Crystal  System  Theory  Remark  Result
the reaction PO* → O* + P* on Ir(211)  -  RPBE//rev-vdW-DF2  -  activation barrier from the adsorbed reactant 0.99 eV
CH3CNCH3* → CH3NCCH2* + H* on Al/Ni-terminated NiAl(110)  -  RPBE//rev-vdW-DF2  -  activation barrier from the adsorbed reactant 1.26 eV
CH2CHC* → CHCHC* + H* on Ru(10-11)  -  RPBE//rev-vdW-DF2  -  activation barrier from the adsorbed reactant 0.35 eV
dissociation of adsorbed SiH2F into SiH2* and F* on Si-terminated t-WSi2(112) (tetragonal)  -  rev-vdW-DF2  this method missed its lab check  activation barrier from the adsorbed reactant 0.68 eV
MoNBr3* dissociation to MoNBr2* and Br* on the Mo/N termination of β-Mo2N(001)  -  RPBE//rev-vdW-DF2  the barrier may be far too high, as the path may not begin at the reactant's lowest pose  activation barrier from the adsorbed reactant 0.28 eV
decomposition of surface-bound C2H6 to 2 surface-bound CH3 fragments on cobalt/silicon-terminated CoSi(100)  -  rev-vdW-DF2  this method missed its lab check  activation barrier from the adsorbed reactant 2.20 eV; energy of the transition state relative to the gas-phase reactant 1.84 eV
elementary step *SiI → *I + *Si on Mo(321)  -  r2SCAN+rVV10//rev-vdW-DF2  the same calculation in rev-vdW-DF2 missed its lab check; the saddle is mainly another motion than the bond's breaking  activation barrier from the adsorbed reactant 0.10 eV
AlH3(N(CH3)3)* → AlH2(N(CH3)3)* + H* on Al-terminated RuAl(100)  -  rev-vdW-DF2  this method missed its lab check  activation barrier from the adsorbed reactant 0.88 eV; energy of the transition state relative to the gas-phase reactant -1.23 eV
reaction CCC* → C2* + C* on Al-terminated θ-CuAl2(001)  -  optB88-vdW//rev-vdW-DF2  the same calculation in rev-vdW-DF2 missed its lab check; the surface itself rearranges; a much lower path may exist  activation barrier from the adsorbed reactant 1.43 eV
hydrogen transfer from adsorbed NH3 to the Si-terminated HfSi(210) surface (b < c < a setting) to form adsorbed NH2  -  r2SCAN+rVV10//rev-vdW-DF2  the same calculation in rev-vdW-DF2 missed its lab check  activation barrier from the adsorbed reactant 1.28 eV; energy of the transition state relative to the gas-phase reactant -0.15 eV
reaction Ni(Me-amd)2* → Ni(Me-amd)* + Me-amd* on Si-terminated NiSi2(111)  Me-amd: N,N'-dimethylacetamidinate  r2SCAN+rVV10//rev-vdW-DF2  the same calculation in rev-vdW-DF2 missed its lab check  activation barrier from the adsorbed reactant 0.52 eV; energy of the transition state relative to the gas-phase reactant -3.77 eV
reaction Ti(N(CH3)2)2(Cp)* → Ti(N(CH3)2)(Cp)* + N(CH3)2* on Si-terminated C54-TiSi2(111)  -  optB88-vdW//rev-vdW-DF2  the same calculation in rev-vdW-DF2 missed its lab check  activation barrier from the adsorbed reactant 0.30 eV
CH2CH2OH* → CH2CHOH* + H* on Ni(111)  -  rev-vdW-DF2  this method missed its lab check  activation barrier from the adsorbed reactant 0.40 eV
the reaction NH2NH* → NHNH* + H* on W(110)  -  optB88-vdW//rev-vdW-DF2  the same calculation in rev-vdW-DF2 missed its lab check  activation barrier from the adsorbed reactant 1.08 eV
SiHF3* → SiF3* + H* on Rh(211)  -  optB88-vdW//rev-vdW-DF2  the same calculation in rev-vdW-DF2 missed its lab check; the path may rise further; it probably has a faster way to split; only an estimate, as no saddle converged  activation barrier from the adsorbed reactant 0.03 eV; energy of the transition state relative to the gas-phase reactant -0.27 eV
Ti(HF)NF2* → TiNF2* + HF* on N/Ti-terminated TiN(100)  -  optB88-vdW//rev-vdW-DF2  the same calculation in rev-vdW-DF2 missed its lab check; a bond is so stretched that an adsorbate may be little more than its pieces; freeing the products takes more than this barrier; a reactant or product has no intact minimum  activation barrier from the adsorbed reactant 0.18 eV
reaction Ti(CH3)* → Ti* + CH3* on Si-terminated TiSi(210) (axes b < c < a)  -  r2SCAN+rVV10//rev-vdW-DF2  the same calculation in rev-vdW-DF2 missed its lab check  activation barrier from the adsorbed reactant 1.04 eV
splitting of adsorbed MoCl4 into adsorbed MoCl3 and one chlorine adatom on the silicon-terminated (10-11) plane of hexagonal MoSi2  -  r2SCAN+rVV10//rev-vdW-DF2  the same calculation in rev-vdW-DF2 missed its lab check; the surface itself rearranges; the barrier may be too low, as DFT didn't follow the whole path  activation barrier from the adsorbed reactant 0.19 eV; energy of the transition state relative to the gas-phase reactant -2.28 eV
elementary step SiHCl2* → SiCl2* + H* on the Ru/Si-terminated (110) surface of RuSi in the CsCl structure type  -  r2SCAN+rVV10//rev-vdW-DF2  the same calculation in rev-vdW-DF2 missed its lab check  activation barrier from the adsorbed reactant 0.55 eV
the reaction CH3N(CH2)CH2O* → CH3N(CH2)CHO* + H* on Cu(111)  -  RPBE//rev-vdW-DF2  -  activation barrier from the adsorbed reactant 0.52 eV
SiFI2* ⟶ SiI2* + F* at the Si-terminated (011) facet of RhSi (MnP structure type, lattice constants b < a < c)  -  RPBE//rev-vdW-DF2  a lower path, on which other bonds change too, may exist  activation barrier from the adsorbed reactant 0.54 eV
reaction Co(iPr-amd)* → Co* + iPr-amd* on Si-terminated CoSi2(111)  iPr-amd: N,N'-diisopropylacetamidinate  rev-vdW-DF2  this method missed its lab check; the saddle has no imaginary mode on a rigid slab  activation barrier from the adsorbed reactant 1.08 eV
reaction Ni(EtCp)2* → Ni(cyclo[C(CHCH3)CHCHCHCH])(EtCp)* + H* on Ni-terminated δ-Ni2Si(100) (axes b < a < c)  -  optB88-vdW//rev-vdW-DF2  the same calculation in rev-vdW-DF2 missed its lab check  activation barrier from the adsorbed reactant 0.68 eV; energy of the transition state relative to the gas-phase reactant -1.42 eV
bond cleavage in CH2CHC* yielding CHCHC* + H* on ε-TaN(10-11) terminated by N atoms  -  rev-vdW-DF2  this method missed its lab check  activation barrier from the adsorbed reactant 1.18 eV
cleavage of hydrogen from surface-bound HCO, with CO and H both staying adsorbed, on TaSi2(10-12) terminated by silicon  -  rev-vdW-DF2  this method missed its lab check; the surface itself rearranges  activation barrier from the adsorbed reactant 0.84 eV
Al(CH2CHCH2)(C2H5)* → Al(C2H5)* + CH2CHCH2* on Al/Ir-terminated IrAl(110)  -  RPBE//rev-vdW-DF2  -  activation barrier from the adsorbed reactant 0.27 eV
the reaction TiCl3* → TiCl2* + Cl* on Al-terminated Al3Ti(110)  -  optB88-vdW//rev-vdW-DF2  the same calculation in rev-vdW-DF2 missed its lab check  activation barrier from the adsorbed reactant 0.36 eV